Task: estimate the PET-OMat-S (machine-learned potential) result for Ge2Bi2Te5 in Cm (-2.4% biaxial strain in the (001) plane).
Answer: energy relative to the unstrained cell 9.377 meV/atom and mean in-plane stress, positive in tension -1.828 GPa

Q: What does MACE-MPA-0 (machine-learned potential) give for Zr4PtZn in C2/m (+2% biaxial strain in the (001) plane, other dimensions held)?
A: The energy relative to the unstrained cell is 13.52 meV/atom and the mean in-plane stress, positive in tension is 4.965 GPa.

Task: estimate the MACE-MPA-0 (machine-learned potential) result for Ru2GaP in P21 (-1% uniaxial strain along [001]).
Answer: energy relative to the unstrained cell 0.612 meV/atom and uniaxial stress, positive in tension -1.426 GPa

Task: estimate the DFT (LDA) result for SC16 GaAs (+1.5% biaxial strain in the (111) plane).
Answer: energy relative to the unstrained cell 4.185 meV/atom and mean in-plane stress, positive in tension 2.183 GPa

Task: estimate the DFT-PBE result for tetragonal SiS2 (-0.8% biaxial strain in the (001) plane).
Answer: energy relative to the unstrained cell 0.297 meV/atom and mean in-plane stress, positive in tension -0.202 GPa

Task: estimate the MACE-MPA-0 (machine-learned potential) result for Pd in Fm-3m (-3% biaxial strain in the (001) plane, other dimensions held).
Answer: energy relative to the unstrained cell 29.21 meV/atom and mean in-plane stress, positive in tension -11.04 GPa

Q: What does PET-MAD-S 1.6 (machine-learned potential) give for Ti6CN5 in P2/m (+3.38% shear strain between [010] and [100])?
A: The energy relative to the unstrained cell is 5.400 meV/atom and the shear stress is 5.360 GPa.

Q: What does PET-OMat-S (machine-learned potential) give for ScSbO4 in Cmmm (+3.6% shear strain between [001] and [010])?
A: The energy relative to the unstrained cell is 3.621 meV/atom and the shear stress is 2.627 GPa.

Task: estimate the DFT-PBEsol result for Ge2Sb2SeTe4 in Cm (-3% biaxial strain in the (010) plane) (remark: doubtful).
Answer: energy relative to the unstrained cell 16.86 meV/atom

Task: estimate the PET-OMat-S (machine-learned potential) result for TaNbAsP in Imm2 (+2% uniaxial strain along [100], other dimensions held).
Answer: energy relative to the unstrained cell 5.975 meV/atom and uniaxial stress, positive in tension 5.620 GPa

Task: estimate the GFN1-xTB (tight binding) result for wurtzite AlP in P6_3mc (-3.6% biaxial strain in the (11-20) plane, other dimensions held).
Answer: energy relative to the unstrained cell 31.61 meV/atom and mean in-plane stress, positive in tension -7.077 GPa

Task: estimate the PET-OMat-S (machine-learned potential) result for hcp Zn (-1% uniaxial strain along [0001]).
Answer: energy relative to the unstrained cell 0.074 meV/atom and uniaxial stress, positive in tension -0.131 GPa

Task: estimate the DFT-PBE result for rhombohedral BaTiO3 in R3m (+3% shear strain between [0001] and [11-20]).
Answer: energy relative to the unstrained cell 1.212 meV/atom and shear stress 0.930 GPa

Q: What does rigid-ion Morse (force field) give for Sc2O3 in R3m (-1.2% uniaxial strain along [11-20])?
A: The energy relative to the unstrained cell is 0.571 meV/atom and the uniaxial stress, positive in tension is -1.191 GPa.

Task: estimate the MACE-MPA-0+D3(BJ) (machine-learned potential) result for Cu3Au-type Pd3Sn (+0.5% uniaxial strain along [111]).
Answer: energy relative to the unstrained cell 0.258 meV/atom and uniaxial stress, positive in tension 1.028 GPa

Task: estimate the PET-OMAD-S+D3(BJ) (machine-learned potential) result for Al4TeSeS2 in P3m1 (+1.5% uniaxial strain along [1-100]).
Answer: energy relative to the unstrained cell 1.016 meV/atom and uniaxial stress, positive in tension 1.082 GPa

Task: estimate the GFN1-xTB (tight binding) result for ordered In0.25Al0.75P in P3m1 (+2% biaxial strain in the (11-20) plane).
Answer: energy relative to the unstrained cell 7.390 meV/atom and mean in-plane stress, positive in tension 2.589 GPa

Q: What does DFT-PBEsol give for HfZrNb2O8 in Amm2 (+1% biaxial strain in the (001) plane)?
A: The energy relative to the unstrained cell is 3.753 meV/atom and the mean in-plane stress, positive in tension is 5.888 GPa.

Q: What does RPBE give for a 2D sheet of MoSe2 (-0.5% biaxial strain in its plane)?
A: The energy relative to the unstrained cell is 0.644 meV/atom and the mean in-plane stress, positive in tension is -0.641 N/m.

Task: estimate the DFT-PBEsol result for GeScBiTe4 in I-4m2 (+1% uniaxial strain along [001]).
Answer: energy relative to the unstrained cell 1.044 meV/atom and uniaxial stress, positive in tension 1.047 GPa

Q: What does DFT-PBEsol give for Hf2ZrNbO8 in Pmm2 (+2.4% uniaxial strain along [001], other dimensions held)?
A: The energy relative to the unstrained cell is 5.265 meV/atom and the uniaxial stress, positive in tension is 6.771 GPa.

Q: What does DFT-r2SCAN give for YCd4PO4 in P4/mmm (+0.8% biaxial strain in the (001) plane)?
A: The energy relative to the unstrained cell is 1.497 meV/atom and the mean in-plane stress, positive in tension is 1.793 GPa.

Task: estimate the rigid-ion Morse (force field) result for CoNiO2 in P2/m (+2.4% biaxial strain in the (001) plane) (remark: doubtful: it relaxed to a cell whose proportions differ from the given one's by over 8%).
Answer: energy relative to the unstrained cell 9.901 meV/atom and mean in-plane stress, positive in tension 6.619 GPa

Q: What does PET-MAD-S 1.6 (machine-learned potential) give for TiMo3CN3 in P3m1 (+2.25% shear strain between [1-100] and [0001])?
A: The energy relative to the unstrained cell is 2.705 meV/atom and the shear stress is 3.898 GPa.